Computed values

With PET-OMat-S (machine-learned potential), we obtain for the (100) surface of Pt2GeSi (Pmma) (7.3 Å film) a specific surface energy of 0.52 J/m².
Calculations on a (100)-oriented barium metatantalate surface (Pbam) (film 9.1 angstroms in thickness) with DFT-PBEsol yield a specific surface energy of 0.82 J/m².
With rSCAN, we obtain for the (11-20) surface of GaAl3N4 (P3m1) (7.9 Å film) (remark: doubtful: it includes the strain energy of another functional's geometry) a specific surface energy of 2.32 J/m².
With DFT-PBEsol, we obtain for a (111)-oriented aluminium surface (film 11.7 angstroms in thickness) a specific surface energy of 0.97 J/m². Experiment gives Al (fcc, Fm-3m) a mean surface energy of 1.169 J/m² (polycrystal, ultrasonic measurement).
Calculations on the (010) surface of OsSe2 (Pnnm) (6.0 Å film) with DFT-PBEsol yield a specific surface energy of 1.35 J/m².
With DFT-PBE, we obtain for a (100)-oriented epsilon-Cu₃Sn surface (Pmmn) (film 8.5 angstroms in thickness) (remark: doubtful: it includes the strain energy of another functional's geometry) a specific surface energy of 0.76 J/m².
With DFT-PBEsol, we obtain for a (001)-oriented YbSi surface (Cmcm) (film 7.7 angstroms in thickness) a specific surface energy of 1.07 J/m².
With DFT-PBE, we obtain for a (112̄0)-oriented iron palladium surface (R3̄m) (film 5.4 angstroms in thickness) a specific surface energy of 1.64 J/m².
With DFT-PBEsol, we obtain for the (001) surface of HfZrO4 (P21/c) (10.7 Å film) a specific surface energy of 1.45 J/m².
Calculations on a (100)-oriented D022 vanadium trialuminide surface (I4/mmm) (film 9.4 angstroms in thickness) with DFT-r2SCAN yield a specific surface energy of 2.10 J/m².
Calculations on a (010)-oriented FeB-type titanium monosilicide surface (Pnma) (film 7.3 angstroms in thickness) with DFT-PBE yield a specific surface energy of 1.91 J/m².
With RPBE, we obtain for a (0001)-oriented Zn₂Ti₃O₈ surface (R3̄m) (film 4.7 angstroms in thickness) (remark: doubtful: it includes the strain energy of another functional's geometry) a specific surface energy of 0.32 J/m².